Calculated properties

DFT (r2SCAN) run on single Cl atom inserted into amorphous Ru₇₂B₂₈, in one cell, at the highest saddle of the easiest endless path, with nearby atoms B 1.82, Ru 2.24, Ru 2.25, Ru 2.30, Ru 2.51, Ru 2.76, Ru 2.79, Ru 2.87 Å away, without zero-point energy (remark: not checked against measurements; for H in metallic glasses such barriers are mostly above the measured ones; a learned potential made the glass) finished: per-atom permeation barrier relative to gaseous Cl₂ = 4.54 eV
DFT (r2SCAN) run on single F atom inserted into amorphous W₂C, one supercell, highest-energy transition state of the easiest percolating path, with W atoms at 2.05, 2.05 and 2.06 Å, ZPE not included (remark: not checked against measurements; an unconverged hop may be higher; for H in metallic glasses such barriers are mostly above the measured ones; a learned potential made the glass) finished: per-atom permeation barrier relative to gaseous F₂ = 0.75 eV
RPBE on rescaled r2SCAN geometries run on single Ar atom inserted into amorphous MoN, in one cell, at the highest saddle of the easiest endless path, with nearby atoms Mo 2.30, N 2.39, N 2.42, Mo 2.50, N 2.51 Å away, without zero-point energy (remark: not checked against measurements; a saddle's energy may be too low, if the glass itself settled; for H in metallic glasses such barriers are mostly above the measured ones; a learned potential made the glass) finished: Ea,perm per atom (Ar gas reference) = 7.89 eV